Simulation summary

r²SCAN+rVV10 gives a free-standing (101) slab of polar orthorhombic (Pca21) HfO₂ with 8 cation layers (polar axis c, with 3 H2O taken up on each face and 1 × (H⁺ taken off on the positive face and H⁺ added on the negative face) per 36 Å² cell) (remark: not checked against measurements) an average M–O_3c bond length on the positive polar face of 2.08 angstrom, an average Bader charge on O atoms bonded to 3 cations at the positively polarized surface of -1.32 e, a d_avg(OH–cation) for 1-coordinate OH at the positive polar surface of 1.99 angstrom, an average Bader charge of OH coordinated to 1 cation on the positively polarized surface of -0.67 e, an average cation–OH bond length for 2-fold coordinated OH on the positive polar surface of 2.18 angstrom and a mean q_Bader of OH bound to 2 cations (P+ surface) of -0.69 e.